Computed values

calcium cerium uranium nitride Ca<sub>3</sub>Ce<sub>2</sub>UN<sub>6</sub> [C2/m, #12]
functional: r2SCAN
ρλ product along the least favorable axis: 132 ×10⁻¹⁶ Ω m²
spin polarization P of the electric current: 100 %

MgAg<sub>5</sub>In<sub>2</sub> intermetallic [I4/mmm, #139]
functional: r2SCAN
density of states at the Fermi energy: 0.26 per eV per atom

Cl<sub>2</sub>Cu<sub>2</sub>O<sub>6</sub>PbTe<sub>2</sub> [P2<sub>1</sub>, #4]
functional: r2SCAN
stiffness matrix element C<sub>46</sub>: 0.4 GPa

Sr2BiFeO6 [I4/m]
functional: r²SCAN+U
effective hole mass parallel to the ab plane: 0.60 mₑ

Sc<sub>3</sub>Rh<sub>2</sub>Cu intermetallic [P4/mmm, #123]
functional: r2SCAN
Sc 3d partial density of states at the Fermi level per eV per Sc atom: 0.46
Rh 4d partial density of states at the Fermi level per eV per Rh atom: 0.22
Cu 3d partial density of states at the Fermi level per eV per Cu atom: 0.13

TiMnRhGa intermetallic [I-4m2, #119]
functional: r2SCAN
magnitude of C<sub>Q</sub>(Ga): 6.23 MHz
highest NQR transition frequency for Ga: 3.12 MHz

CaCF [C2/m]
functional: r2SCAN
ratio of bulk to shear moduli (K/G): 3.30
speed of longitudinal sound waves: 5.97 km s⁻¹
transverse elastic wave velocity v<sub>t</sub>: 2.77 km s⁻¹
average sound speed v<sub>avg</sub>: 3.12 km s⁻¹
Debye temperature: 379 K
glass limit of κ<sub>lat</sub>: 1.1 W m-1 K-1

C<sub>5</sub>H<sub>9</sub>N<sub>3</sub>O [P2<sub>1</sub>/c, #14]
functional: r²SCAN+rVV10
ΔE(VB1–VB2): 0.00 eV